Computed values

[DFT (r2SCAN)] cubic Laves phase UAl₂: largest local moment = 2.43 Bohr magnetons, magnetization = 0.00 T, Fermi-level spin polarization magnitude = 0.0 %, energy of the lowest non-ferromagnetic order relative to the ferromagnetic state = -185 meV per magnetic atom
[DFT-PBE] Zr₃Fe₃Ga₂Si in P6̄2m: largest local moment = 1.37 Bohr magnetons, magnetization = 0.00 T, Fermi-level spin polarization magnitude = 0.0 %, energy of the lowest non-ferromagnetic order relative to the ferromagnetic state = -36 meV per magnetic atom
[r2SCAN+U+rVV10] Rb2NiMnCl6 in P4/mmm: largest local moment = 4.40 Bohr magnetons, magnetization = 0.00 T, energy of the lowest non-ferromagnetic order relative to the ferromagnetic state = -91 meV per magnetic atom
[DFT (r2SCAN)] NaCo₃CrS₅ in R3m: largest local moment = 2.76 Bohr magnetons, magnetization = 0.00 T, energy of the lowest non-ferromagnetic order relative to the ferromagnetic state = -125 meV per magnetic atom